a Si dangling bond (backed by three Si) with added NH2 near the interface of Si2N2O on Si(001), 1.0 Å into the Si from interface 2; HISS (remark: one site in one model; the site was built around H, so may be tight; a lower structure may be missing; the passivant also bonds to other atoms; its depth differs with its charge; not checked against measurements); passivation reaction energy (negative if exothermic) exchanging atoms with N2 molecules and H2 molecules (Fermi level at mid-gap of Si) -1.80 eV; passivation reaction energy (negative if exothermic) from NH3, releasing 1/2 H2 (Fermi level at mid-gap of Si) -0.58 eV